Calculated properties

Compound & Space group & Case & Theory & Result & experiment \\
\hline
tetragonal TiBaO3 & P4mm & - & r2SCAN+rVV10 with independent particles and HSE06's gap, at 589 nm & birefringence at 589 nm, if that lies below the direct gap 0.063; refractive index at 589 nm, if that lies below the direct gap 2.33 & - \\
tetragonal Zn2Zr5 & I4/mmm & - & phonons alone in r2SCAN, at 300 K & mean free path of electrons at 300 K in r2SCAN 2.1 nm & - \\
hexagonal Tl3BSe3(21-30) & P6_3/m & - & r2SCAN & surface energy 0.03 J/m2 & - \\
orthorhombic VTaO5 & Pmn2_1 & temperature: 300, mass of: Ta, mass: 50.9 & Boltzmann equation in PET-MAD, on a structure that the potential relaxed and DFT didn't, with Ta's mass set to 50.9 & mean lattice thermal conductivity at 300 K by the Boltzmann equation in a learned potential, with one element's mass changed 4.35 W/(m K); lattice thermal conductivity in its best direction at 300 K by the Boltzmann equation in a learned potential, with one element's mass changed 5.97 W/(m K); lattice thermal conductivity in its worst direction at 300 K by the Boltzmann equation in a learned potential, with one element's mass changed 2.45 W/(m K); ratio of the best direction's lattice thermal conductivity to the worst's at 300 K by the Boltzmann equation in a learned potential, with one element's mass changed 2.44; mean lattice thermal conductivity with one isotope of each element at 300 K by the Boltzmann equation in a learned potential, with one element's mass changed 4.35 W/(m K); mean width of the phonons, as a share of their frequency, at 300 K by the Boltzmann equation in a learned potential, with one element's mass changed 4.10 % & - \\
cubic SrMoO3 & Pm-3m & - & r2SCAN & width of the clear window above the lowest plasmon 1.42 eV; chroma C* 54; lightness L* 81; redness a* -10; yellowness b* 53; least plasma energy over polarisations 2.03 eV & - \\
tetragonal MgTb4As4Te & I-4 & - & r2SCAN & formation energy -1.62 eV/atom & - \\
monoclinic Sc3BaTe6 & C2/m & - & r2SCAN & magnetic moment 0.00 μB/atom & - \\
cubic Ac4Si3 & I-43d & - & HSE06 & density 7.17 g/cm³; energy above competing phases -30 meV/atom & - \\
monoclinic Sc3Cu2AgSe6(31-2) & C2/m & - & r2SCAN & surface energy 0.38 J/m2 & - \\
cubic TiCoSe & F-43m & NM calculation & r2SCAN & density 6.93 g/cm³; cohesive energy 4.41 eV/atom; states at Fermi level 1.263 per eV per atom & - \\
orthorhombic Fe2BaOS2 & Pmmn & - & Meep, on r2SCAN with the gap of HSE06 & wire-grid extinction ratio at 193 nm 21.4 dB; wire-grid transmittance at 193 nm 36 % & - \\
Ca2HfZrS6 & P21/c & - & r2SCAN, of the electrons alone, at long wavelengths & birefringence 0.104; refractive index 2.801 & - \\
rhombohedral Sr4BeAl7O27B8F & R3 & - & r2SCAN, of the electrons alone, at long wavelengths & birefringence 0.077; refractive index 1.536 & - \\
trigonal NbScTe3 & P3m1 & - & r2SCAN+rVV10 & density 6.38 g/cm³; energy above competing phases 169 meV/atom; cohesive energy 4.53 eV/atom & - \\
triclinic CrMnF6 & P-1 & temperature: 300 & Boltzmann equation in PET-OMat, on a structure that the potential relaxed and DFT didn't & mean lattice thermal conductivity at 300 K by the Boltzmann equation in a learned potential 5.31 W/(m K); lattice thermal conductivity in its best direction at 300 K by the Boltzmann equation in a learned potential 6.98 W/(m K); lattice thermal conductivity in its worst direction at 300 K by the Boltzmann equation in a learned potential 3.88 W/(m K); ratio of the best direction's lattice thermal conductivity to the worst's at 300 K by the Boltzmann equation in a learned potential 1.80; mean lattice thermal conductivity with one isotope of each element at 300 K by the Boltzmann equation in a learned potential 5.32 W/(m K); mean width of the phonons, as a share of their frequency, at 300 K by the Boltzmann equation in a learned potential 3.30 % & - \\
trigonal V2Ti(21-31) & P-3m1 & - & r2SCAN+rVV10 & surface energy 2.48 J/m2 & - \\
LaPdAuO4 & C2/c & - & r2SCAN & density 8.86 g/cm³; energy above competing phases -31 meV/atom & - \\
hexagonal HfCl2 & P6_3/mmc & temperature: 300 & r2SCAN+D4 & lattice thermal conductivity along c at 300 K by the Boltzmann equation in r2SCAN 0.91 W/(m K); rise in the lattice thermal conductivity in r2SCAN with dispersion forces at 300 K with one isotope of each element 9.4 % & - \\
cubic Bi4La3Li3 & I-43d & - & r2SCAN & magnetic moment 0.00 μB/atom & - \\
orthorhombic Y3SbO3 & Pnma & - & r2SCAN & density 5.58 g/cm³; cohesive energy 6.47 eV/atom & - \\
YFe4P12 & Im-3 & - & r2SCAN & spin polarisation of the current, negative for the minority spin 0.00 %; lowest plasma frequency of any direction 1.60 eV; highest plasma frequency of any direction 1.60 eV; resistivity times mean free path 38.7 10⁻¹⁶ Ω m²; resistivity times mean free path, along the best axis 38.7 10⁻¹⁶ Ω m²; resistivity times mean free path, along the worst axis 38.7 10⁻¹⁶ Ω m² & - \\
NH4Cl phase III & - & - & rev-vdW-DF2 & magnetic moment 0.00 μB/atom & - \\
beta-BeI2(213) & - & - & r2SCAN+rVV10 & surface energy 0.22 J/m2 & - \\
orthorhombic Ga2MgGeN4(110) & Pmn2_1 & - & r2SCAN & ionization potential 5.33 eV & - \\
CaHfZrN3 & P3m1 & - & PBEsol & density 7.85 g/cm³; energy above competing phases 1 meV/atom; states at Fermi level 0.16 per eV per atom & - \\
monoclinic Pd3Mg2O8(100) & C2/m & - & r2SCAN+rVV10 & surface energy 0.84 J/m2 & - \\
CuAl4As3Te2 & I-4m2 & - & r2SCAN & magnetic moment 0.00 μB/atom & - \\
hexagonal ReB2 & - & - & r2SCAN & density 12.68 g/cm³; energy above competing phases -92 meV/atom; cohesive energy 7.10 eV/atom; states at Fermi level 0.20 per eV per atom & density 12.68 g/cm³ (hexagonal, theoretical density) \\
Cu2Te & Fm-3m & - & r2SCAN+D4 & formation energy 0.11 eV/atom & Cu2Te (phase not stated): formation enthalpy -41.8 kJ/mol (298.15 K) \\
hexagonal Zr3SiC2 & P6_3/mmc & NM calculation & r2SCAN & volume 15.2 Å³/atom & - \\
orthorhombic Ni2SeO3ClF & P2_12_12_1 & temperature: 300 & Boltzmann equation in the hybrid HSE06 & mean width of the phonons, as a share of their frequency, at 300 K by the Boltzmann equation in HSE06 4.10 %; share of the lattice thermal conductivity that is tunnelling between modes at 300 K by the Boltzmann equation in HSE06 29.29 % & - \\
rhombohedral HfMgS3 & R-3 & - & r2SCAN+rVV10 & density 4.82 g/cm³; energy above competing phases 33 meV/atom; cohesive energy 5.28 eV/atom & - \\